Simulation summary

Formula  Symmetry  Case  Functional  Remark  Lattice thermal conductivity along the a axis within a single 100 nm grain [W/m·K]  Lattice thermal conductivity κ$_{L}$ of an individual 100 nm crystallite along the b axis [W/m·K]  κ$_{L}$ ∥ c (within one 100 nm grain) [W/m·K]
Rh2O3(II)-type ferric oxide  -  at 600 K  r²SCAN+U  -  3.6  3.9  3.7
monosodium phosphoramidate  No. 173  at 300 K  r2SCAN  -  2.5  2.5  2.4
MnO$_{8}$P$_{2}$  No. 15  at 300 K  r²SCAN+U  -  9.1  5.7  3.8
NaSmCoWO6  P21  at 600 K  r²SCAN+U  -  1.9  2.0  1.6
Ba$_{2}$O$_{6}$Sc$_{2}$Sr  No. 139  at 600 K  r2SCAN  -  2.3  2.3  1.2
Ca$_{2}$Fe$_{2}$O$_{7}$  No. 74  at 300 K  r²SCAN+U  -  2.9  2.7  2.0
AgPdCrO4  Imma  at 300 K  r²SCAN+U  -  4.9  5.5  4.0
6H-perovskite Ba$_{3}$MgO$_{9}$Ru$_{2}$  -  at 600 K  r2SCAN  -  1.8  1.8  1.9
ClHYb  No. 129  at 300 K  r2SCAN  -  2.9  2.9  0.97
CaAu2(SO4)4  C2/m  at 300 K  r2SCAN  -  1.0  3.8  1.2
BS$_{2}$Tl  No. 166  at 600 K  r2SCAN  -  0.77  0.77  0.20
LiSrSb  Pnma  at 300 K  r²SCAN+rVV10  -  2.5  3.2  2.1
BiMgSbSr$_{2}$  No. 36  at 600 K  r²SCAN+rVV10  -  0.88  0.50  0.62
alpha-pentatantalum trisilicide  No. 140  at 600 K  r2SCAN  metallic, and in good metals electrons carry most of the heat; by r2SCAN, their part is 9.9 W/(m K) at 300 K; the lattice part leaves out scattering by electrons, so may be too high  3.8  3.8  4.3
silicon monotelluride  No. 36  at 600 K  r²SCAN+rVV10  -  4.4  0.47  5.5
Ca2(CN2)F2  P-3m1  at 300 K  r2SCAN  -  7.0  7.0  4.1